Calculated properties

## cubic cesium lead fluoride, biaxially strained by +2% in the (001) plane
MACE-MPA-0 (machine-learned potential) results
energy relative to the unstrained structure: 4.948 meV atom⁻¹
half-trace of the in-plane stress tensor (compression negative): 1.606 GPa

## MgZnSe<sub>2</sub> (P3m1, no. 156), biaxially strained by +1.6% in the (0001) plane
PBE results
unit-cell parameter a: 4.213 Å
cell length c: 6.709 Å
volumetric mass density: 3.987 g cm⁻³
mean nearest-neighbor separation: 2.526 Å
d<sub>min</sub>(Zn–first shell): 2.490 Å
maximum first-shell bond length around zinc: 2.550 Å

## LiMo<sub>3</sub>Se<sub>6</sub> (P-3m1, no. 164)
LDA results
remark: doubtful: it includes the strain energy of another functional's geometry
ΔH<sub>f</sub>: -0.55 eV per atom

## W<sub>2</sub>MoN<sub>3</sub> (P-6m2, no. 187), (0001) biaxial strain, ε<sub>∥</sub> = +2%, ε<sub>⊥</sub> = 0
PBEsol results
remark: without LO-TO splitting
highest optical phonon frequency at Γ: 468 1/cm